First-principles data

| Compound | Symmetry | Case | measured | Theory | Result |
|---|---|---|---|---|---|
| Ti9Ge5Si2 | No. 121 | spin-orbit: if heavy | - | DFT (r2SCAN) | phonon-limited resistivity at room temperature along the most conductive direction (r2SCAN, with any spin-orbit correction) 30.04 μΩ·cm; ρ_max/ρ_min over directions (r2SCAN, SOC-corrected where applicable) 4.54; electrical resistivity due to phonon scattering at 77 K in the Ziman approximation, using r2SCAN with any correction for spin-orbit interaction 7.32 μΩ·cm; r2SCAN phonon-limited temperature coefficient of resistivity α at room temperature with any correction for spin-orbit coupling 0.384 % per K; r2SCAN Drude scattering time τ of electrons at room temperature, including any SOC correction 20.4 fs; ħω_p (r2SCAN, incl. any SOC correction) 1.96 eV |
| diamond (carbon) | - | - | formation enthalpy 1.89 kJ/mol (diamond, 298.15 K) | r²SCAN+rVV10 | ΔE_f 0.07 eV/atom |
| lutetium borate | No. 167 | - | - | PBE0, of the electrons alone, at long wavelengths | Δn 0.022; optical refractive index 1.694 |
| Sr3GeV2O9 | No. 164 | - | - | DFT (r2SCAN) | ΔE_f -2.84 eV/atom |